formula; space group; functional; result
Li6WN4; P42/nmc; r2SCAN; "density 4.31 g/cm³; energy above competing phases -233 meV/atom; cohesive energy 4.23 eV/atom"
Ba₃Si₆O₁₂N₂; #148; r2SCAN; "density 4.21 g/cm³; energy above competing phases 50 meV/atom; cohesive energy 6.27 eV/atom"
Mg₂Ba₈Li₆NF₂₃; #71; r2SCAN; "density 5.21 g/cm³; energy above competing phases 23 meV/atom; cohesive energy 5.01 eV/atom"
Al₄Zr₁₀Hf₆C₁₃S₇; #156; r2SCAN; "density 7.08 g/cm³; energy above competing phases 57 meV/atom; cohesive energy 6.92 eV/atom; states at Fermi level 0.24 per eV per atom"
HgGe10; P6/mmm; r²SCAN+rVV10; "density 5.96 g/cm³; energy above competing phases 55 meV/atom; cohesive energy 3.70 eV/atom"
CuV₂O₆ (copper(II) metavanadate); #2; r²SCAN+U+rVV10; "density 3.62 g/cm³; energy above competing phases 47 meV/atom"
Zn₂AsCl; #92; r²SCAN+rVV10; "density 4.02 g/cm³; cohesive energy 2.53 eV/atom"
HgCdTe2; I-42d; r²SCAN+rVV10; "density 6.80 g/cm³; energy above competing phases 5 meV/atom; cohesive energy 2.09 eV/atom"
NdTaO₄ (neodymium orthotantalate); #61; r2SCAN; "density 7.28 g/cm³; energy above competing phases 82 meV/atom"
Pb₃Hf₆C₄; #194; r2SCAN; "density 12.57 g/cm³; energy above competing phases 34 meV/atom; cohesive energy 6.70 eV/atom; states at Fermi level 0.43 per eV per atom"
V₂KO₅; #14; r2SCAN; "density 2.82 g/cm³; energy above competing phases 30 meV/atom; cohesive energy 5.62 eV/atom"
VCs₃Te₄; #62; PBEsol; "density 4.64 g/cm³; energy above competing phases -19 meV/atom"